Relaxed structures from a DFT study of a Si vacancy near the interface of Al2O3 on Si(001)

They can include metastable forms and reference structures, such as a clean host or a free molecule. Learned potentials proposed many of the starting structures, and made any amorphous part.

A periodic cell (Al54H4O93Si103), relaxed in r2SCAN:
254
Lattice="10.8885 0 0 0 10.8885 0 0.0498 0.3116 31.9149" pbc="T T T"
O 4.022 7.15 0.07
O 9.562 1.791 0.345
Si 8.013 2.256 0.454
Si 5.125 6.007 0.538
Si 5.961 10.374 0.493
Si 2.757 3.19 0.583
Si 10.638 0.558 0.74
Si 2.98 8.258 0.707
Si 7.761 8.8 0.656
Si 0.307 4.962 0.778
Si 1.505 1.647 1.848
Si 1.325 6.935 1.799
Si 6.864 6.987 1.854
Si 9.502 9.756 1.902
Si 6.64 1.322 1.987
Si 4.099 4.446 1.986
Si 4.269 9.671 2.01
Si 0.121 3.296 2.864
Si 8.342 5.476 2.991
Si 2.837 0.228 3.193
Si 5.448 2.967 3.232
Si 0.006 8.335 3.173
Si 8.241 0.258 3.344
Si 2.732 5.778 3.322
Si 5.601 8.338 3.354
Si 9.648 1.825 4.404
Si 6.892 4.371 4.495
Si 9.488 6.961 4.493
Si 1.395 9.757 4.497
Si 4.109 1.605 4.607
Si 1.373 4.359 4.571
Si 4.138 7.082 4.66
Si 6.899 9.75 4.691
Si 0.052 0.326 5.795
Si 2.725 2.967 5.931
Si 8.226 3.008 5.881
Si 5.497 5.658 5.922
Si 10.895 5.703 5.92
Si 2.743 8.447 5.947
Si 5.489 0.248 5.971
Si 8.256 8.359 5.967
Si 9.617 9.813 7.226
Si 1.387 1.585 7.285
Si 6.888 1.621 7.28
Si 4.122 4.317 7.274
Si 9.565 4.331 7.3
Si 6.85 7.017 7.309
Si 1.395 7.053 7.287
Si 4.115 9.77 7.323
Si 8.244 0.232 8.634
Si 5.492 2.971 8.633
Si 2.772 5.678 8.641
Si 0.058 8.448 8.629
Si 2.747 0.231 8.668
Si 0.025 2.942 8.656
Si 8.214 5.675 8.677
Si 5.485 8.386 8.665
Si 4.134 1.595 9.986
Si 1.407 4.308 9.996
Si 6.852 4.307 10.029
Si 4.136 7.013 10.04
Si 9.578 7.084 9.992
Si 6.879 9.751 10.001
Si 9.571 1.578 10.057
Si 1.399 9.754 10.054
Si 5.524 0.252 11.328
Si 0.045 5.699 11.327
Si 0.033 0.207 11.445
Si 2.757 2.923 11.352
Si 8.174 2.928 11.41
Si 5.537 5.677 11.414
Si 2.761 8.365 11.393
Si 8.219 8.394 11.405
Si 4.192 9.754 12.648
Si 4.171 4.239 12.678
Si 9.544 4.363 12.676
Si 6.831 1.548 12.814
Si 1.417 1.581 12.778
Si 1.386 6.996 12.758
Si 6.913 7.027 12.826
Si 9.533 9.741 12.831
Si 2.862 0.161 14.048
Si 10.848 3.001 14.025
Si 2.823 5.576 13.991
Si 5.534 8.476 14.081
Si 5.452 2.917 14.162
Si 8.275 5.626 14.213
Si 10.885 8.326 14.156
Si 8.152 0.202 14.25
Si 4.159 7.021 15.247
Si 1.449 4.232 15.348
Si 1.454 9.714 15.361
Si 9.505 1.708 15.495
Si 6.838 4.24 15.538
Si 4.109 1.519 15.564
Si 9.609 6.983 15.679
Si 6.783 9.724 15.7
Si 0.46 0.642 16.393
Si 2.151 2.319 16.561
Si 5.692 5.951 16.642
Si 2.683 8.169 16.622
Si 0.526 5.829 16.758
Si 7.967 2.755 17.045
Si 7.986 8.139 17.027
Si 5.609 0.457 17.089
O 1.578 7.046 17.148
O 6.853 6.956 17.277
O 6.983 1.406 17.508
H 0.149 0.368 17.828
H 4.898 5.414 17.766
O 3.606 8.723 17.816
O 2.137 2.368 18.228
O 0.45 5.049 18.201
O 8.526 8.774 18.406
O 8.313 3.348 18.484
O 5.223 0.37 18.729
Al 1.617 0.837 19.286
Al 1.036 3.612 19.271
O 1.478 10.017 19.293
Al 7.042 0.88 19.413
Al 3.747 8.245 19.47
O 8.799 0.597 19.62
O 2.479 4.642 19.636
O 5.447 7.589 19.633
O 0.368 2.021 19.777
O 5.401 4.683 19.834
Al 1.157 6.037 19.759
O 7.923 5.592 19.877
O 2.255 7.454 19.999
Al 8.659 9.627 19.962
Al 6.259 6.123 20.075
O 10.687 7.202 20.101
Al 7.658 3.752 20.165
O 6.595 2.279 20.332
O 6.915 10.159 20.333
Al 0.86 8.762 20.373
Al 4.476 11.082 20.426
O 2.93 1.04 20.475
Al 3.898 4.401 20.597
O 0.23 4.681 20.565
Al 9.832 1.557 20.691
Al 9.12 6.62 20.719
O 4.299 9.387 20.708
O 10.181 9.624 20.847
Al 6.042 8.702 20.986
O 8.079 8.094 21.105
O 9.077 3.105 21.183
O 4.153 3.005 21.639
O 6.131 6.566 21.826
O 5.246 0.703 21.956
Al 2.827 1.883 22.035
O 3.415 5.459 22.035
Al 5.865 2.473 22.099
O 6.946 4.024 22.09
Al 10.425 4.458 22.149
O 1.381 9.118 22.138
O 10.523 0.896 22.169
O 9.068 5.684 22.255
O 1.541 3.116 22.356
Al 10.662 9.966 22.574
Al 4.676 6.406 22.784
O 6.236 9.1 22.758
O 7.391 1.636 22.936
Al 8.198 8.388 22.931
Al 8.341 3.094 23.003
Al 2.182 4.626 23.019
Al 6.701 10.894 22.954
Al 7.223 5.536 23.145
O 0.728 5.592 23.065
O 2.096 0.87 23.248
O 9.989 8.222 23.199
O 3.996 7.89 23.291
O 8.383 10.16 23.309
O 10.091 3.211 23.448
Al 2.429 8.667 23.44
Al 0.475 1.893 23.454
O 5.295 2.705 23.989
O 5.494 5.51 24.023
Al 10.902 6.939 24.004
O 7.641 7.105 24.029
Al 4.969 9.139 24.294
O 10.865 10.574 24.338
O 7.968 4.314 24.363
O 2.973 4.07 24.472
O 5.767 10.772 24.534
O 3.208 9.755 24.619
O 1.476 7.763 24.653
Al 4.735 4.167 24.766
Al 9.203 10.372 24.881
Al 2.044 0.32 24.988
Al 5.01 1.352 25.05
O 0.962 1.992 25.255
O 10.265 6.115 25.419
O 3.364 1.448 25.537
Al 8.87 5.056 25.645
Al 7.371 7.632 25.728
O 5.662 8.228 25.698
O 8.566 8.969 25.761
Al 2.266 3.041 25.869
O 8.585 0.541 26.181
Al 1.925 8.284 26.318
O 5.803 1.936 26.544
O 4.502 4.354 26.542
O 1.492 10.08 26.495
O 1.774 4.826 26.577
O 7.745 6.064 26.553
O 9.872 4.251 26.916
O 3.398 7.306 26.884
Al 0.275 5.635 27.024
Al 7.311 1.286 27.091
Al 3.27 5.543 27.184
O 0.699 7.423 27.325
Al 8.229 9.692 27.405
Al 5.119 8.021 27.462
O 2.846 2.707 27.584
Al 4.686 2.812 27.661
O 7.246 8.238 27.724
Al 0.427 10.762 27.715
Al 9.653 2.905 27.954
O 9.938 9.663 28.034
O 7.939 2.593 28.055
O 10.66 1.471 28.174
O 7.04 10.844 28.2
Al 7.591 6.55 28.291
O 5.661 6.507 28.37
O 4.654 9.358 28.415
Al 10.578 8.066 28.652
O 4.464 1.294 28.828
Al 2.741 1.537 28.875
O 5.548 3.729 28.95
O 9.319 6.899 28.914
O 3.261 5.214 29.021
O 0.465 5.287 28.952
O 1.718 10.98 29.015
Al 5.447 10.694 29.116
O 7.935 5.075 29.349
Al 7.221 3.5 29.411
Al 4.991 5.341 29.479
O 9.913 3.327 29.68
Al 1.799 4.501 29.764
Al 9.718 5.289 29.824
Al 0.11 1.955 29.921
O 1.727 2.677 29.881
O 0.531 8.569 30.029
Al 1.298 9.994 30.458
O 5.711 10.845 30.841
O 0.192 0.519 31.031
O 7.397 2.815 30.974
O 5.531 5.535 31.09
H 8.227 8.787 31.171
H 3.695 2.978 31.423
O 10.113 5.418 31.556
O 2.525 9.708 31.588
O 1.724 4.605 31.654

A periodic cell (Al54H4O93Si103, charge -1, net moment 1 μB), relaxed in r2SCAN:
254
Lattice="10.8885 0 0 0 10.8885 0 0.0498 0.3116 31.9149" pbc="T T T"
O 4.12 7.056 0.087
Si 5.207 5.908 0.545
Si 6.034 10.361 0.472
Si 8.402 2.505 0.608
Si 2.67 3.182 0.648
Si 7.837 8.775 0.625
Si 0.239 5.127 0.691
Si 3.096 8.203 0.666
Si 10.812 0.498 0.763
Si 6.834 1.282 1.81
Si 1.421 6.92 1.791
Si 6.936 6.952 1.81
Si 9.562 9.739 1.891
Si 4.155 4.372 1.97
Si 4.349 9.638 1.968
Si 1.459 1.753 2.056
Si 9.689 3.765 2.242
Si 2.9 0.218 3.129
Si 5.544 2.843 3.124
Si 0.08 8.319 3.144
Si 8.308 5.524 3.158
Si 8.238 0.196 3.319
Si 2.746 5.651 3.317
Si 5.635 8.263 3.339
Si 9.581 1.907 4.249
Si 1.386 4.117 4.439
Si 6.84 4.28 4.522
Si 9.623 6.95 4.535
Si 1.452 9.769 4.452
Si 4.2 1.541 4.567
Si 4.133 7.019 4.623
Si 6.945 9.669 4.668
Si 0.083 0.398 5.67
Si 5.545 0.178 5.945
Si 2.816 2.93 5.881
Si 8.226 2.959 5.876
Si 0.118 5.561 5.851
Si 5.502 5.639 5.917
Si 2.767 8.419 5.909
Si 8.317 8.32 5.963
Si 1.441 1.566 7.223
Si 1.433 6.993 7.236
Si 9.676 9.836 7.154
Si 6.91 1.565 7.275
Si 4.165 4.273 7.268
Si 9.603 4.29 7.259
Si 6.897 6.977 7.289
Si 4.149 9.724 7.294
Si 2.773 0.195 8.626
Si 8.291 0.198 8.611
Si 0.07 2.907 8.614
Si 5.531 2.932 8.626
Si 2.811 5.646 8.618
Si 5.524 8.35 8.64
Si 0.099 8.427 8.561
Si 8.259 5.633 8.651
Si 9.614 7.071 9.948
Si 4.154 1.561 9.962
Si 9.616 1.55 10.029
Si 1.437 4.28 9.968
Si 6.896 4.27 10.013
Si 4.174 6.979 10.018
Si 1.433 9.717 10.017
Si 6.916 9.72 9.975
Si 5.554 0.224 11.304
Si 2.784 2.897 11.332
Si 0.076 5.681 11.294
Si 0.068 0.175 11.418
Si 8.217 2.895 11.393
Si 5.574 5.644 11.395
Si 2.796 8.338 11.367
Si 8.253 8.365 11.381
Si 4.221 9.73 12.63
Si 4.202 4.212 12.663
Si 9.578 4.343 12.654
Si 1.417 6.972 12.734
Si 6.859 1.523 12.795
Si 1.442 1.557 12.759
Si 6.943 7.002 12.807
Si 9.56 9.719 12.81
Si 2.893 0.145 14.03
Si 10.874 2.98 14.012
Si 2.852 5.553 13.975
Si 0.027 8.309 14.132
Si 5.562 8.453 14.066
Si 8.175 0.179 14.239
Si 5.484 2.893 14.153
Si 8.305 5.601 14.196
Si 4.188 6.997 15.236
Si 1.47 4.218 15.336
Si 1.483 9.7 15.34
Si 9.525 1.687 15.488
Si 6.873 4.216 15.534
Si 4.124 1.508 15.559
Si 9.629 6.973 15.654
Si 6.793 9.714 15.696
Si 0.487 0.626 16.378
Si 2.168 2.313 16.568
Si 5.72 5.925 16.636
Si 2.711 8.157 16.604
Si 0.544 5.827 16.733
Si 8.001 8.125 17.007
Si 5.608 0.454 17.103
Si 7.991 2.729 17.06
O 1.599 7.039 17.122
O 6.873 6.94 17.268
O 6.985 1.394 17.522
H 0.168 0.338 17.808
H 4.936 5.379 17.763
O 3.615 8.708 17.813
O 2.148 2.374 18.234
O 0.457 5.06 18.178
O 8.542 8.761 18.382
O 8.352 3.319 18.499
O 5.201 0.389 18.747
Al 1.596 0.852 19.284
Al 0.988 3.632 19.27
O 1.47 10.029 19.296
Al 7.025 0.862 19.437
Al 3.741 8.232 19.469
O 8.783 0.575 19.623
O 0.328 2.033 19.725
O 2.421 4.648 19.692
O 5.434 7.565 19.657
Al 1.129 6.046 19.771
O 5.327 4.694 19.856
O 7.909 5.549 19.909
O 2.241 7.463 20.004
Al 8.648 9.582 19.95
Al 6.244 6.092 20.117
O 10.68 7.216 20.111
Al 7.708 3.72 20.193
O 6.602 2.286 20.338
O 6.916 10.119 20.315
Al 4.415 0.214 20.444
Al 0.852 8.775 20.38
O 2.864 1.052 20.527
O 0.112 4.717 20.523
Al 3.849 4.403 20.646
Al 9.832 1.53 20.677
O 4.279 9.397 20.691
Al 9.155 6.532 20.756
O 10.161 9.606 20.837
Al 6.015 8.7 20.981
O 8.093 8.042 21.107
O 9.099 3.065 21.228
O 4.108 2.993 21.684
O 5.264 0.7 21.928
O 6.131 6.547 21.856
O 10.578 0.87 22.106
Al 2.686 1.955 22.056
Al 5.847 2.48 22.115
O 6.948 4.011 22.103
O 3.415 5.479 22.074
Al 10.523 4.333 22.182
O 1.361 9.168 22.155
O 1.472 3.249 22.253
O 9.103 5.611 22.302
Al 10.602 9.965 22.561
O 6.201 9.097 22.747
Al 4.68 6.417 22.822
O 7.385 1.627 22.948
Al 8.193 8.372 22.914
Al 6.679 10.893 22.924
Al 8.342 3.083 23.032
Al 2.186 4.648 23.054
O 0.727 5.596 23.091
Al 7.234 5.519 23.164
O 9.985 8.244 23.225
O 3.976 7.905 23.295
O 8.349 10.152 23.257
O 2.055 0.97 23.354
Al 2.418 8.7 23.445
O 10.088 3.094 23.528
Al 0.308 1.647 23.668
O 5.328 2.724 24.015
Al 10.886 6.937 24.016
O 7.638 7.107 24.022
O 5.49 5.511 24.059
Al 4.968 9.156 24.285
O 10.687 10.765 24.3
O 7.971 4.301 24.384
O 2.966 4.029 24.482
O 5.782 10.785 24.529
O 1.456 7.804 24.645
O 3.226 9.799 24.606
Al 4.726 4.166 24.801
Al 9.06 10.452 24.874
Al 2.186 0.385 25.097
Al 5.108 1.386 25.104
O 0.998 1.934 25.427
O 10.251 6.106 25.431
O 3.466 1.498 25.622
Al 8.863 5.039 25.676
Al 7.341 7.642 25.713
O 5.632 8.225 25.675
O 8.484 9.029 25.739
Al 2.273 3.078 25.943
O 8.537 0.622 26.195
Al 1.907 8.313 26.317
O 7.715 6.072 26.526
O 1.456 10.118 26.452
O 5.855 1.99 26.608
O 4.477 4.355 26.575
O 1.773 4.853 26.572
O 9.859 4.236 26.948
O 3.375 7.322 26.882
Al 0.269 5.654 27.038
Al 7.339 1.346 27.217
Al 3.259 5.563 27.227
O 0.686 7.454 27.284
Al 5.093 8.031 27.448
Al 8.192 9.703 27.414
O 2.828 2.755 27.657
Al 4.683 2.812 27.727
O 7.197 8.245 27.697
Al 0.411 10.828 27.738
O 9.918 9.693 27.979
Al 9.668 2.941 28.079
O 7.021 10.842 28.223
O 7.956 2.595 28.253
Al 7.558 6.565 28.258
O 10.581 1.458 28.392
O 5.613 6.506 28.351
O 4.628 9.382 28.375
Al 10.575 8.113 28.602
O 9.311 6.946 28.797
O 4.424 1.307 28.866
Al 2.682 1.575 28.939
O 0.486 5.358 28.918
O 1.785 10.945 28.935
O 5.569 3.721 29.014
O 3.241 5.211 29.062
Al 5.411 10.7 29.122
O 7.923 5.149 29.318
Al 4.982 5.338 29.489
Al 7.24 3.577 29.592
O 9.951 3.488 29.74
Al 1.746 4.493 29.783
Al 9.71 5.392 29.764
O 1.637 2.682 29.937
O 0.549 8.592 29.965
Al 10.855 2.001 30.207
Al 1.445 9.945 30.391
O 5.753 10.822 30.822
O 0.501 0.432 31.112
O 5.61 5.493 31.068
O 7.599 3.18 31.217
H 8.307 8.719 31.152
H 3.547 2.962 31.442
O 10.123 5.751 31.438
O 2.727 9.546 31.421
O 1.619 4.614 31.701
O 9.805 1.929 31.889

A periodic cell (Al54H4O93Si103, charge -1, net moment 1 μB), relaxed in r2SCAN:
254
Lattice="10.8885 0 0 0 10.8885 0 0.0498 0.3116 31.9149" pbc="T T T"
O 4.064 7.155 0.139
Si 6.097 10.606 0.446
Si 2.833 3.265 0.508
Si 5.171 5.997 0.514
Si 7.86 8.978 0.643
Si 10.747 0.593 0.675
Si 3.01 8.242 0.759
Si 7.043 1.695 1.68
Si 1.558 1.766 1.827
Si 6.921 7.136 1.755
Si 4.353 9.791 1.943
Si 9.596 9.888 1.934
Si 4.188 4.465 1.985
Si 10.44 5.159 1.956
Si 1.321 6.938 2.013
Si 5.683 3.052 3.117
Si 8.46 5.88 3.076
Si 2.955 0.369 3.159
Si 0.256 3.222 3.177
Si 8.319 0.452 3.264
Si 0.154 8.546 3.26
Si 5.678 8.458 3.31
Si 2.868 5.801 3.383
Si 4.303 1.725 4.543
Si 9.736 1.833 4.537
Si 7.078 4.45 4.451
Si 1.568 9.92 4.544
Si 9.659 7.211 4.618
Si 7.004 9.893 4.622
Si 1.564 4.41 4.71
Si 4.277 7.162 4.656
Si 5.603 0.342 5.95
Si 0.196 0.406 5.882
Si 8.345 3.108 5.927
Si 5.682 5.763 5.896
Si 2.95 3.034 5.983
Si 0.14 5.802 5.96
Si 2.883 8.532 5.951
Si 8.34 8.552 6.006
Si 1.544 1.687 7.322
Si 6.985 1.712 7.293
Si 4.312 4.421 7.289
Si 9.686 4.437 7.331
Si 6.975 7.136 7.317
Si 1.526 7.155 7.31
Si 4.238 9.866 7.325
Si 9.739 9.924 7.288
Si 2.91 5.764 8.64
Si 2.863 0.302 8.693
Si 8.349 0.34 8.662
Si 0.152 3.039 8.672
Si 5.615 3.054 8.669
Si 8.322 5.776 8.692
Si 0.166 8.524 8.657
Si 5.59 8.477 8.676
Si 4.237 1.676 10.006
Si 1.532 4.399 10.003
Si 6.967 4.395 10.048
Si 9.685 7.163 10.017
Si 6.984 9.836 10.012
Si 9.68 1.678 10.072
Si 4.242 7.101 10.052
Si 1.502 9.832 10.075
Si 5.617 0.323 11.342
Si 0.148 5.767 11.336
Si 2.849 2.994 11.368
Si 8.273 3.009 11.429
Si 5.626 5.749 11.423
Si 2.851 8.435 11.408
Si 8.307 8.465 11.417
Si 0.12 0.282 11.452
Si 4.261 4.308 12.691
Si 9.64 4.434 12.688
Si 4.276 9.826 12.658
Si 6.914 1.621 12.823
Si 1.492 1.652 12.787
Si 1.473 7.063 12.768
Si 6.993 7.093 12.833
Si 9.612 9.815 12.835
Si 0.024 3.054 14.041
Si 2.894 5.629 14
Si 2.931 0.227 14.05
Si 0.064 8.387 14.148
Si 5.599 8.527 14.086
Si 5.526 2.974 14.179
Si 8.344 5.678 14.214
Si 8.213 0.257 14.256
Si 4.224 7.07 15.256
Si 1.524 9.767 15.349
Si 1.513 4.285 15.351
Si 9.555 1.756 15.507
Si 4.151 1.588 15.577
Si 6.918 4.283 15.557
Si 9.662 7.046 15.657
Si 6.826 9.782 15.7
Si 0.519 0.687 16.372
Si 2.187 2.376 16.584
Si 5.751 5.986 16.646
Si 2.727 8.21 16.616
Si 0.559 5.88 16.733
Si 8.029 8.182 17
Si 5.617 0.498 17.094
Si 8.007 2.765 17.079
O 1.616 7.089 17.117
O 6.899 7.008 17.265
O 6.986 1.438 17.52
H 0.192 0.389 17.799
H 4.971 5.433 17.772
O 3.614 8.75 17.838
O 2.106 2.403 18.247
O 0.44 5.093 18.162
O 8.569 8.797 18.377
O 8.375 3.328 18.523
O 5.195 0.399 18.729
Al 1.545 0.84 19.263
Al 0.928 3.632 19.272
O 1.406 10.017 19.283
Al 6.999 0.855 19.435
Al 3.707 8.214 19.477
O 8.752 0.567 19.619
O 0.289 2.021 19.737
O 2.355 4.649 19.706
O 5.396 7.54 19.669
O 5.26 4.686 19.84
Al 1.079 6.042 19.77
O 7.858 5.534 19.906
O 2.2 7.453 19.992
Al 8.62 9.579 19.955
Al 6.195 6.064 20.135
O 10.634 7.211 20.106
Al 7.683 3.71 20.202
O 6.569 2.284 20.316
O 6.887 10.107 20.299
Al 4.377 0.205 20.421
Al 0.809 8.759 20.371
O 2.821 1.026 20.495
O 10.907 4.719 20.488
Al 3.792 4.384 20.637
Al 9.788 1.513 20.682
Al 9.113 6.512 20.748
O 4.248 9.39 20.677
O 10.124 9.588 20.843
Al 5.981 8.698 20.962
O 8.044 8.023 21.093
O 9.064 3.051 21.234
O 4.053 2.961 21.648
O 5.232 0.673 21.901
O 6.092 6.5 21.873
Al 2.614 1.942 22.018
O 10.467 0.833 22.131
Al 5.799 2.449 22.088
O 6.901 3.981 22.091
O 3.367 5.452 22.07
O 1.409 3.248 22.177
Al 10.458 4.306 22.153
O 1.313 9.11 22.152
O 9.042 5.597 22.298
Al 10.561 9.914 22.563
O 6.159 9.061 22.729
Al 4.636 6.374 22.826
O 7.334 1.595 22.919
Al 8.129 8.337 22.905
Al 6.638 10.86 22.921
Al 8.29 3.045 23.036
Al 2.116 4.623 23.021
O 0.663 5.573 23.052
Al 7.182 5.487 23.162
O 9.922 8.2 23.225
O 1.96 0.964 23.303
O 3.925 7.855 23.306
O 8.305 10.107 23.271
O 10.04 3.087 23.517
Al 2.354 8.63 23.453
Al 0.227 1.623 23.655
O 5.233 2.661 23.962
Al 10.812 6.88 24.007
O 7.579 7.087 24.035
O 5.427 5.455 24.063
Al 4.9 9.113 24.281
O 10.709 10.662 24.296
O 2.867 3.979 24.449
O 7.904 4.262 24.367
O 3.15 9.781 24.549
O 5.713 10.735 24.504
O 1.389 7.729 24.655
Al 4.635 4.098 24.754
Al 9.048 10.412 24.87
Al 2.03 0.3 25.041
Al 4.947 1.31 25.02
O 0.876 1.882 25.393
O 10.201 6.054 25.428
O 3.318 1.428 25.547
Al 8.818 4.981 25.649
Al 7.288 7.608 25.729
O 5.572 8.191 25.692
O 8.4 9.051 25.812
Al 2.175 2.996 25.908
O 8.562 0.789 25.956
Al 1.775 8.172 26.354
O 5.692 1.843 26.534
O 4.376 4.239 26.517
O 7.697 6.031 26.514
O 1.373 9.972 26.457
O 1.692 4.761 26.585
O 9.826 4.131 26.869
O 3.285 7.247 26.863
Al 7.237 1.202 26.965
Al 0.184 5.517 27.076
Al 3.203 5.474 27.183
O 0.574 7.308 27.369
Al 5.002 7.938 27.45
Al 8.148 9.508 27.547
O 2.715 2.615 27.611
Al 4.546 2.682 27.653
O 7.136 8.109 27.747
Al 9.583 2.697 27.819
Al 0.358 10.609 27.772
O 7.845 2.5 27.921
O 9.856 9.491 28.093
O 6.993 10.761 28.097
O 10.538 1.269 28.261
O 5.517 6.384 28.285
Al 7.454 6.419 28.261
O 4.618 9.271 28.437
O 4.334 1.182 28.811
Al 10.487 7.876 28.766
Al 2.594 1.451 28.915
O 5.396 3.6 28.942
O 3.173 5.144 28.964
O 9.149 6.782 29.043
O 1.717 10.793 28.968
O 0.322 5.245 29.053
Al 5.387 10.642 29.101
O 7.736 4.912 29.161
Al 7.09 3.319 29.289
O 9.799 3.251 29.481
Al 4.895 5.237 29.459
Al 1.729 4.439 29.79
Al 9.458 5.052 29.812
O 1.565 2.578 29.895
Al 10.796 1.91 30.055
O 0.507 8.433 30.072
Al 1.319 9.855 30.445
O 7.447 2.583 30.789
O 5.777 10.846 30.792
O 0.31 0.358 31.045
O 5.506 5.547 31.035
H 8.378 8.962 31.175
O 2.046 4.63 31.495
H 3.822 2.75 31.592
O 9.05 4.615 31.564
O 2.555 9.609 31.574
O 9.89 2.129 31.822
Si 8.478 3.122 31.908
